First-principles data

Calculations on a hydroxyl's H at interstitial H (charge +1) in non-crystalline In-Ga oxide of metal composition In:Ga = 3:1 with LAK on r2SCAN geometries (remark: such values missed their lab check, which had only other elements; a learned potential made the glass; some sites aren't minima in HSE06; some sites include a lasting rearrangement of the glass) yield a mean magnitude of the ²H quadrupolar coupling constant C_Q over 33 sites of 0.237 MHz, a lower end of the range of ²H C_Q magnitudes at 33 sites of 0.135 MHz, a largest ²H NMR quadrupolar coupling magnitude C_Q in a set of 33 sites of 0.288 MHz, a ²H NQCC (C_Q) magnitude scatter (1σ, N = 33 sites) of 0.041 MHz, a mean magnitude of the ²H quadrupolar coupling constant C_Q over the 9 sites whose O is bonded to 2 In and 1 Ga of 0.230 MHz and a ²H quadrupole coupling constant magnitude C_Q averaged over the 17 sites where the parent O is coordinated by 3 In of 0.233 MHz.
With HSE06 on r2SCAN geometries, we obtain for a hydroxyl's H at interstitial H (charge +1) in low-density amorphous InGaZnO4 (4.75 g/cm³) (remark: such values missed their lab check, which had only other elements; a learned potential made the glass; some sites aren't minima in HSE06; some sites include a lasting rearrangement of the glass) a size of the quadrupole coupling C_Q of ²H (mean over the 4 sites where its O is bonded to 1 In, 1 Ga and 1 Zn) of 0.264 MHz.